Calculated properties

| crystal | space group | system | theory | remark | total magnetic moment per atom [Bohr magnetons per atom] |
|---|---|---|---|---|---|
| Cu2NiSnO4 | P2/m | spins up-down-up-down | HSE | - | 0.00 |
| AlCo3 | Pm-3m | 120° spin configuration | WC | - | 0.00 |
| Eu3SnZnTe5 | R3m | at 0.5 GPa | HSE | - | 2.10 |
| Ti4CoAu | P4/mmm | - | GGA-PBEsol | - | 0.06 |
| Fe3N8 | R-3m | FM configuration | r²SCAN | - | 0.31 |
| V5MnFe4 | P4/mmm | - | WC | - | 0.33 |
| HfMn3Ga8 | P3m1 | at p = 3 GPa | GGA-PBEsol | - | 0.77 |
| Ni4Au5 | I4/mmm | - | mBEEF | - | 0.35 |
| SrFe2O6 | P-31m | - | HSE | not the ground state | 0.67 |
| Mo6MnFeAl4C4 | Cm | [010] axis strained uniaxially by +1.6% | GGA-PBEsol | - | 0.14 |
| FeCoPd4Pt10 | C2/m | - | HSE12s | - | 0.70 |
| CrIn | Fd-3m | - | r2SCAN+rVV10 | - | 0.00 |
| KVSe2O8 | C2/m | in the KVS2O8 lattice | HSE | - | 0.17 |
| Sn2V2SSe7 | P3m1 | in the Ti2V2SSe7 lattice | SOGGA | - | 0.12 |
| MnCo3Pd | Imm2 | (010)-plane biaxial strain: -3.6% | v2-sregTM | - | 1.19 |
| RbNaRhF6 | P312 | - | r²SCAN | - | 0.11 |